Mg2 Si1 in Fm-3m was studied in the relaxation of a second structure type (r2SCAN), where its DFT band gap in the rutile structure equals 0.00 eV. Within the relaxation of a second structure type (r2SCAN), SrH2 in Fm-3m is found to have a DFT band gap in the rutile structure of 2.97 eV.